Calculated properties

SbInO3 (space group Pnma) by LDA (remark: doubtful: it includes the strain energy of another functional's geometry) → heat of formation -1.6 eV atom⁻¹
LuGe3 (space group No. 63) by GAM (remark: doubtful: it relaxed to a cell whose proportions differ from the given one's by over 8%) → D(E) averaged from about 0.2 eV below to about 0.2 eV above E_F 0.366 states/eV per atom
PtYSiGe (space group No. 12) by AM05 → D(E) averaged from about 0.4 eV below to about 0.4 eV above E_F 0.326 states/eV per atom
HgPd2MgSr (space group No. 119) by PET-MAD-S 1.6 (machine-learned potential) → bulk modulus K 68 GPa